When 1T-TiSe2 (P-3m1) (at 2 GPa) is calculated with GFN1-xTB (tight binding) (remark: doubtful: it relaxed to a cell whose proportions differ from the given one's by over 8%; without LO-TO splitting), the highest phonon wavenumber at q = 0 (without LO–TO splitting) is 259 cm^-1.
We ran DFT (PBE) on CaPbTi2O6 (Pmm2) (on the lattice of SrPbTi2O6) (remark: without LO-TO splitting) and found that its highest phonon wavenumber at q = 0 (without LO–TO splitting) is 759 cm^-1.
We ran PBE+D3(BJ) on CuBiO2 (P4mm) and found that its ΔHf is -0.71 eV atom⁻¹.
When Ti₃CN₂ (#12) (C2/m atomic arrangement) is calculated with DFT (PBEsol), the atomic volume is 9.5 A^3/atom.